compound; symmetry; case; method; remark; theoretical band gap [eV]
V12Sn2SiGe; Fm-3; on the lattice of V12Mo2SiGe; vdW-DF2; -; 0.00
IrPt3Cu2Al3; Pmm2; -; HSE; -; 0.00
Ge2SnSeTe2; Immm; -; r²SCAN; doubtful: the gap is so narrow that the bands may be crossed or inverted; 0.12
Cd6S4SeTe; P3m1; -; HSE; -; 0.77